DFT results

Ce6TaO12 (R-3) by HSE06 → theoretical energy gap for one spin direction 5.62 eV
F$_{8}$K$_{3}$Zn$_{2}$ (R$\bar{3}$m) by HSE06 → theoretical energy gap for one spin direction 7.86 eV
MnTe$_{4}$V$_{2}$ (C2/m) by HSE06 → theoretical energy gap for one spin direction 1.14 eV
Mn$_{2}$O$_{9}$Sr$_{3}$U (P$\bar{3}$m1) by HSE06 → theoretical energy gap for one spin direction 3.75 eV